DFT results

CaLiMgN3Si (C2/m, monoclinic), species: N2; DFT-r2SCAN; energy to give off N2: 4.49 eV per molecule; mass that the first step gives off as N2: 9.9 %